Computed values

At the r²SCAN with semicore states level, a Zn atom (bonded to 4 O at 1.86 to 2.17 Å) in a-InGaZnO4 (low density, 5.24 g/cc) (defect-free, quenched sample 2) (remark: such values missed their lab check; a learned potential made the glass) shows a quadrupole coupling C_Q of ⁶⁷Zn of -39.3 MHz.